DFT (r2SCAN) gives orthorhombic Ag3 Ba3 Ca2 (Cmcm, #63) an elastic constant (C11) of 29.9 GPa, an elastic constant (C12) of 17.3 GPa, an elastic constant (C13) of 17.9 GPa, an elastic constant (C22) of 31.8 GPa, an elastic constant (C23) of 12.2 GPa and an elastic constant (C33) of 27.7 GPa.

DFT (r2SCAN) predicts that orthorhombic Ca3 Ga2 P4 (Pnnm, #58) has an elastic constant (C11) of 63.6 GPa, an elastic constant (C12) of 37.9 GPa, an elastic constant (C13) of 33.3 GPa, an elastic constant (C22) of 125 GPa, an elastic constant (C23) of 40.1 GPa and an elastic constant (C33) of 136 GPa.

DFT (r2SCAN) predicts that hexagonal Fe1 Hf6 Se2 (P-62m, #189) has an elastic constant (C11) of 222 GPa, an elastic constant (C12) of 95.1 GPa, an elastic constant (C13) of 92.0 GPa, an elastic constant (C33) of 225 GPa and an elastic constant (C44) of 95.6 GPa.

DFT (r2SCAN) gives tetragonal Al2 Ca3 O6 (I4/mmm, #139) an elastic constant (C11) of 230 GPa, an elastic constant (C12) of 175 GPa, an elastic constant (C13) of 66.1 GPa, an elastic constant (C33) of 279 GPa, an elastic constant (C44) of 80.2 GPa and an elastic constant (C66) of 160 GPa.

DFT (r2SCAN) gives orthorhombic Ga1 Zn3 Zr3 (Imm2, #44) an elastic constant (C44) of 79.0 GPa, an elastic constant (C55) of 65.0 GPa and an elastic constant (C66) of 92.0 GPa.

r2SCAN+rVV10 gives Y6Sb2Te3S (C2/m) an elastic constant (C44) of 73.5 GPa, an elastic constant (C55) of 32.8 GPa, an elastic constant (C66) of 27.9 GPa, an elastic constant (C15) of 16.6 GPa, an elastic constant (C25) of -9.1 GPa and an elastic constant (C35) of -7.5 GPa.

DFT (r2SCAN) gives orthorhombic Ge4 La3 Pd4 (Immm, #71) an elastic constant (C11) of 117 GPa, an elastic constant (C12) of 68.6 GPa, an elastic constant (C13) of 82.4 GPa, an elastic constant (C22) of 161 GPa, an elastic constant (C23) of 91.8 GPa and an elastic constant (C33) of 166 GPa.

r2SCAN+rVV10 predicts that Ba2PdPtBi4 (Amm2) has an elastic constant (C11) of 87.7 GPa, an elastic constant (C12) of 41.0 GPa, an elastic constant (C13) of 49.2 GPa, an elastic constant (C22) of 73.4 GPa, an elastic constant (C23) of 40.0 GPa and an elastic constant (C33) of 93.4 GPa.

DFT (r2SCAN) gives orthorhombic Ca4 Cu3 In1 (Pmm2, #25) an elastic constant (C44) of 21.1 GPa, an elastic constant (C55) of 21.6 GPa and an elastic constant (C66) of 25.1 GPa.

r2SCAN+rVV10 predicts that C12H9ClN4OS (P-1) has an elastic constant (C11) of 26.9 GPa, an elastic constant (C12) of 9.5 GPa, an elastic constant (C13) of 7.0 GPa, an elastic constant (C22) of 25.3 GPa, an elastic constant (C23) of 16.1 GPa and an elastic constant (C33) of 16.7 GPa.

r2SCAN+rVV10 gives triclinic C12H22Co5O14 (P-1, #2) an elastic constant (C45) of -2.2 GPa, an elastic constant (C46) of 1.2 GPa and an elastic constant (C56) of 2.5 GPa.

DFT (r2SCAN) predicts that tetragonal Ag1 Al3 La1 (I-4m2, #119) has an elastic constant (C11) of 133 GPa, an elastic constant (C12) of 37.1 GPa, an elastic constant (C13) of 59.0 GPa, an elastic constant (C33) of 136 GPa, an elastic constant (C44) of 57.3 GPa and an elastic constant (C66) of 46.7 GPa.

DFT (r2SCAN) gives tetragonal In1 Ti2 Zr2 (I4/mmm, #139) an elastic constant (C11) of 177 GPa, an elastic constant (C12) of 61.4 GPa, an elastic constant (C13) of 67.3 GPa, an elastic constant (C33) of 167 GPa, an elastic constant (C44) of 56.0 GPa and an elastic constant (C66) of 19.7 GPa.

DFT (r2SCAN) gives monoclinic Cu1 S1 Te1 Y1 (P21/c, #14) an elastic constant (C44) of 45.1 GPa, an elastic constant (C55) of 31.4 GPa, an elastic constant (C66) of 36.8 GPa, an elastic constant (C15) of 2.3 GPa, an elastic constant (C25) of 0.3 GPa and an elastic constant (C35) of -20.8 GPa.

r2SCAN+rVV10 predicts that monoclinic ordered Ba0.2Ca0.8Te (C2/m, #12) has an elastic constant (C11) of 64.6 GPa, an elastic constant (C12) of 30.1 GPa, an elastic constant (C13) of 23.0 GPa, an elastic constant (C22) of 69.4 GPa, an elastic constant (C23) of 17.3 GPa and an elastic constant (C33) of 75.9 GPa.

DFT (r2SCAN) predicts that NdMnSi2 (Cmcm) has an elastic constant (C11) of 151 GPa, an elastic constant (C12) of 45.2 GPa, an elastic constant (C13) of 40.1 GPa, an elastic constant (C22) of 186 GPa, an elastic constant (C23) of 60.2 GPa and an elastic constant (C33) of 144 GPa.

DFT (r2SCAN) gives monoclinic As1 C2 Sc6 Se3 (C2/m, #12) an elastic constant (C44) of 89.9 GPa, an elastic constant (C55) of 74.3 GPa, an elastic constant (C66) of 70.7 GPa, an elastic constant (C15) of 2.7 GPa, an elastic constant (C25) of -1.8 GPa and an elastic constant (C35) of 1.2 GPa.

DFT (r2SCAN) predicts that hexagonal Ag1 Er1 Sn1 (P63mc, #186) has an elastic constant (C11) of 150 GPa, an elastic constant (C12) of 74.3 GPa, an elastic constant (C13) of 41.2 GPa, an elastic constant (C33) of 124 GPa and an elastic constant (C44) of 53.2 GPa.

DFT (r2SCAN) predicts that Zr2RhGa3 (Cm) has an elastic constant (C11) of 226 GPa, an elastic constant (C12) of 107 GPa, an elastic constant (C13) of 82.9 GPa, an elastic constant (C22) of 198 GPa, an elastic constant (C23) of 114 GPa and an elastic constant (C33) of 199 GPa.

DFT (r2SCAN) gives NaTl-type LiCd (Fd-3m) an elastic constant (C11) of 47.8 GPa, an elastic constant (C12) of 35.3 GPa and an elastic constant (C44) of 35.0 GPa.

DFT (r2SCAN) predicts that Ga2Al2GeO8 (C2/m) has an elastic constant (C46) of -10.4 GPa.

DFT (r2SCAN) predicts that rhombohedral Ag1 Bi2 Ir1 O6 (R3, #146) has an elastic constant (C15) of -0.4 GPa.

DFT (r2SCAN) gives orthorhombic Ge1 O3 Sr1 (P212121, #19) an elastic constant (C11) of 76.9 GPa, an elastic constant (C12) of 52.1 GPa, an elastic constant (C13) of 37.1 GPa, an elastic constant (C22) of 112 GPa, an elastic constant (C23) of 35.1 GPa and an elastic constant (C33) of 101 GPa.

r2SCAN+U predicts that triclinic Ag2 F6 Ni1 Pd1 (P-1, #2) has an elastic constant (C11) of 63.8 GPa, an elastic constant (C12) of 50.7 GPa, an elastic constant (C13) of 46.5 GPa, an elastic constant (C22) of 86.5 GPa, an elastic constant (C23) of 60.9 GPa and an elastic constant (C33) of 105 GPa.